Calculated properties

W in Im3̄m, cubic, freestanding 0.48-nm-thick (100)-oriented thin film, number of atomic layers N = 3 by PBEsol on rescaled r²SCAN geometries (remark: this method missed its lab check on elements' work functions) -> WF 4.22 eV
adlayer of Cp on Al-terminated γ-TiAl(110), supercell area of 1.83 nm² by rev-vdW-DF2 (remark: the surface itself rearranges) -> work function at a coverage of 4.9 per nm² 4.47 eV, mean Bader partial charge summed over each adsorbate, at 4.9 adsorbates per square nanometer -1.01 e
molybdenum film strained to the in-plane lattice constant of bare, tantalum-terminated θ-TaN(0001), film thickness 1 ML by r²SCAN+rVV10 (remark: the slab's magnetism may be an artefact) -> workfunction 4.53 eV, shortest distance between the first layer and substrate Ta atoms 2.60 Å, average Bader charge of the first-layer atoms -0.26 e, magnitude of the Hirshfeld spin population N↑ − N↓ per atom in the top layer 0.00 Bohr magnetons, first moment of the top layer's d-projected DOS relative to E_F 0.15 eV
layer of Ta adatoms on the N-terminated ε-TaN(101̄1) surface, supercell area of 1.12 nm² by rev-vdW-DF2 -> work function at a coverage of 0.9 per nm² 3.84 eV, mean Bader partial charge summed over each adsorbate, at 0.9 adsorbates per square nanometer 0.81 e, work function at a coverage of 14.3 per nm² 4.38 eV, mean Bader partial charge summed over each adsorbate, at 14.3 adsorbates per square nanometer 0.21 e